[r²SCAN ΔSCF on r²SCAN+rVV10 geometries] fluorinated monoclinic HfO2(001), with 7.6 bridging F per nm², N atom (bonded to 3 F, and to Hf of the surface) of intact adsorbed NF3, coverage 0.95 per nm² (remark: not checked against measurements; one of several forms of this termination; the surface is metastable, as it has a lower form; at best metastable, as a reacted form is lower): ΔBE_initial(N 1s) vs. N bonded to 3 F in NF3(g) = 1.32 eV
[r²SCAN ΔSCF on r²SCAN+rVV10 geometries] α-cristobalite SiO2(101) (Si-H density 4.9 nm⁻²), O atom (in HO2; bonded to O, and to Si of the surface) of reacted O3 (split into OH (with H from the slab, on Si) and HO2 (with H from the slab, on Si)), coverage 0.61 per nm² (remark: not checked against measurements; other products may be lower; less sure, as electrons probably drifted into a level that the hole pulls down): O 1s BE shift (reference: O attached to O in O3 vapor) = -2.92 eV, O 1s final-state shift with respect to O bound to O in gas-phase O3 = -1.09 eV
[ωB97M-V//r²SCAN+rVV10] NH2 adsorbed on GaN(10-10), with one NH2 on each top Ga and one H on each top N, coverage 1.01 per nm², intact (remark: not checked against measurements): energy of adsorption, negative when adsorption is favorable = -0.34 eV
[binary-encounter-Bethe (BEB) theory on G0W0 levels//ωB97X-D3(BJ)] gaseous HfF2(NH3), name: amminedifluorohafnium (remark: not checked against measurements; the spin-orbit correction may lower a closed shell slightly too much): electron-impact ionisation rate coefficient for Maxwellian electrons at kT = 2 eV = 2.3e-15 m³/s, electron-impact ionisation rate coefficient for Maxwellian electrons at kT = 3 eV = 8.6e-15 m³/s, electron-impact ionisation rate coefficient for Maxwellian electrons at kT = 5 eV = 3e-14 m³/s, electron-impact ionisation rate coefficient for Maxwellian electrons at kT = 10 eV = 1e-13 m³/s
[PBEsol] bare W(110), band of the antisymmetric N-C stretch of CH3 bonded to N (mixed with the rock of CH3 bonded to N; the lower in wavenumber of 2 such; one mode per cell) at the reacting site after the step SiMe3(NMe2) → SiMe3* + NMe2*, 1.1 nm² cell (remark: not checked against measurements; the product may have lower forms): out-of-plane IR intensity per cell = 0.0 km/mol
[r2SCAN] a-In-Zn-O (cation ratio In:Zn = 5:1), O atom (bonded to 4 In; 3.86 Å from the defect) at interstitial H (charge -1; as a hydroxyl; nearest metals Zn at 2.2 Å, In at 2.4 Å, In at 2.5 Å, In at 2.7 Å and In at 3.1 Å) (remark: not checked against measurements; a learned potential made the glass; the structure isn't a minimum in HSE06; it may ionize in a larger cell; metals trap two of the electrons, and in HSE06 such forms are almost never as stable as charge +1; includes a lasting rearrangement of the glass; without the cell's charged background, about 0.2 eV higher per unit of positive charge; with the core hole its sign may differ): O 1s XPS binding energy shift (initial-state approximation) referenced to the mean of all O sites in the defect-free film = 0.37 eV, initial-state oxygen 1s core-electron binding energy minus that of the same atom without the defect = -0.19 eV
[HSE06] 2H-AlN, Pt dopant on an Al site (PtAl), charge +1, spin 1, about C3v symmetry, nucleus: N with 3 Al at 1.88 to 1.91 Å and 1 Pt at 2.05 Å, 2.05 Å from the atom with the most spin, mean of 3 alike: isotropic ¹⁴N hfcc = 8.32 MHz, ¹⁴N anisotropic hyperfine constant b (A∥ = a + 2b) = 4.80 MHz, ¹⁴N nuclear quadrupole coupling constant = 3.18 MHz, EFG asymmetry parameter η = 0.09, net spin within the atom's Voronoi cell = 0.285 electrons, local s-channel spin population (PAW-sphere projection) = 0.009 electrons
[LAK on r²SCAN geometries] a-In-Zn-O (cation ratio In:Zn = 1:2), O atom (bonded to 1 In and 3 Zn; 3.66 Å from the defect) at interstitial H (charge +1; as a hydroxyl; nearest metals Zn at 2.2 Å, In at 2.5 Å, In at 2.7 Å, Zn at 2.8 Å and Zn at 2.9 Å) (remark: such values missed their lab check; a learned potential made the glass): electric quadrupole coupling constant C_Q of the O-17 nucleus = -1.89 MHz
[r²SCAN (VASP)] SiC in P6_3mc, interstitial sodium at a (0001) stacking fault, (4,1) in Zhdanov notation,, 4H polytype, Zhdanov numbers counted towards the Si face, charge +1: Bader charge of Na at the lowest-energy site near the middle of the fault = 0.7 e, shortest Na-C distance on the lowest site near the fault's middle = 2.087 Å
[HSE06-D3(BJ)//r²SCAN+rVV10] Ge(100)-(2×1), with one H on each dimer atom, reaction Ge-H* + Ti(NMe2)4 → Ge-NMe2* + TiH(NMe2)3 (ligand's swap with surface hydrogen), 1.28 nm² cell (remark: not checked against measurements; a lower path may exist): activation barrier, largest rise from a minimum to a saddle = 1.01 eV, ΔETS with reactants at infinite separation as reference = 0.18 eV, Ea,rev (from an intermediate) = 0.20 eV, overall kinetic barrier for reaction and desorption (largest cumulative climb between any state and a later one) = 1.62 eV
[r²SCAN on r²SCAN+rVV10 geometries] Cu(111) (clean surface), C atom (bonded to 3 H and C; 2.8 Å above the adsorbate-free surface's top heavy atom) of intact adsorbed dicobalt hexacarbonyl tert-butylacetylene, coverage 0.67 per nm² (remark: partly dissociated, with a bond stretched by over 18%): C Bader charge (ground state) = 0.00 e, Bader charge of C with the core hole (hole charge included) = -1.09 e, adsorbate Bader electron gain in the core-hole state (overstates charge transfer) = 0.58
[LAK on r²SCAN geometries] amorphous In-Ga-Zn oxide (In:Ga:Zn = 2:1:2), Zn atom (bonded to 5 O; to 4 O without the defect; 3.27 Å from the defect) at an O vacancy with one H 3.2 Å away (charge -1; as H on metal; the missing O was bonded to 1 In, 1 Ga and 2 Zn; the metals nearest to the vacant site are Ga at 1.5 Å, In at 1.9 Å, Zn at 2.2 Å, In at 3.0 Å and In at 3.6 Å) (remark: such values missed their lab check; a learned potential made the glass; metals trap two of the electrons, and in HSE06 such forms are almost never as stable as charge +1; the sign means little, as η is near 1): C_Q(⁶⁷Zn) = 18.9 MHz